compound; symmetry; functional; remark; formation energy referenced to the I4/mmm phases of Rb₄OBr₂ and Cs₄OBr₂ [meV atom⁻¹]
CsRb3OBr2; Immm; PBEsol; doubtful: the cell and its end members may not have kept one structure; 18.79